Computed values

Formula & Space group & Case & Theory & Remark & Result \\
\hline
thorium(IV) selenide (ThSe$_2$) & Pnma & hole transport & r2SCAN with spin–orbit coupling & The undoped crystal's own electrons and holes change the coefficient by 10 μV/K or more up to 10¹⁸ per cm³ at 900 K, and the second set's often at heavier doping and lower temperature too. Those values hang on the gap, and on giving electrons and holes the same relaxation time. r2SCAN usually makes a gap too narrow. HSE06 gives these bands a gap of 1.03 eV & maximum power factor divided by relaxation time at 300 K with a Seebeck coefficient magnitude of at least 100 μV/K 6.5 ×10¹⁰ W/(m K² s) \\
BaCaGeO$_4$ & P2$_1$/m & n-type carriers & r2SCAN with spin–orbit coupling & - & maximum PF/τ at 300 K 2.8 ×10¹⁰ W/(m K² s); maximum PF/τ at 600 K 7.7 ×10¹⁰ W/(m K² s); maximum PF/τ at 900 K 14 ×10¹⁰ W/(m K² s) \\
SrAuScTe$_3$ & P2$_1$/m & n-type carriers & r2SCAN with spin–orbit coupling & The undoped crystal's own electrons and holes change the coefficient by 10 μV/K or more up to 10¹⁸ per cm³ at 300 K, up to 10¹⁹ at 600 K and up to 10¹⁹ at 900 K, and the second set's often at heavier doping and lower temperature too. Those values, of which some even have their sign reversed, hang on the gap, and on giving electrons and holes the same relaxation time. r2SCAN usually makes a gap too narrow. HSE06 gives these bands a gap of 0.57 eV & maximum PF/τ at 300 K 3.7 ×10¹⁰ W/(m K² s); maximum PF/τ at 600 K 10 ×10¹⁰ W/(m K² s); maximum PF/τ at 900 K 17 ×10¹⁰ W/(m K² s) \\
B2 strontium monosulfide & - & n-type carriers & HSE06 with spin–orbit coupling & - & maximum PF/τ at 300 K 11 ×10¹⁰ W/(m K² s); maximum PF/τ at 600 K 38 ×10¹⁰ W/(m K² s); maximum PF/τ at 900 K 72 ×10¹⁰ W/(m K² s) \\
BaPt$_4$As$_6$ & C2/c & hole transport & r2SCAN with spin–orbit coupling & The undoped crystal's own electrons and holes change the coefficient by 10 μV/K or more up to 10¹⁸ per cm³ at 600 K and up to 10¹⁹ at 900 K, and the second set's often at heavier doping and lower temperature too. Those values, of which some even have their sign reversed, hang on the gap, and on giving electrons and holes the same relaxation time. r2SCAN usually makes a gap too narrow. HSE06 gives these bands a gap of 0.64 eV & maximum PF/τ at 300 K 14 ×10¹⁰ W/(m K² s); maximum PF/τ at 600 K 31 ×10¹⁰ W/(m K² s); maximum PF/τ at 900 K 42 ×10¹⁰ W/(m K² s) \\
TlNbOBr$_4$ & C2 & hole transport & HSE06 with spin–orbit coupling & - & maximum PF/τ at 300 K 4.6 ×10¹⁰ W/(m K² s); maximum PF/τ at 600 K 15 ×10¹⁰ W/(m K² s); maximum PF/τ at 900 K 26 ×10¹⁰ W/(m K² s) \\
lanthanum fluoroselenide (LaSeF) & P$\bar{6}$m2 & hole transport & HSE06 with spin–orbit coupling & - & maximum PF/τ at 300 K 6.0 ×10¹⁰ W/(m K² s); maximum PF/τ at 600 K 18 ×10¹⁰ W/(m K² s); maximum PF/τ at 900 K 36 ×10¹⁰ W/(m K² s) \\
BaYF$_5$ & C2/c & n-type carriers & r2SCAN with spin–orbit coupling & - & maximum PF/τ at 300 K 16 ×10¹⁰ W/(m K² s); maximum PF/τ at 600 K 25 ×10¹⁰ W/(m K² s); maximum PF/τ at 900 K 27 ×10¹⁰ W/(m K² s) \\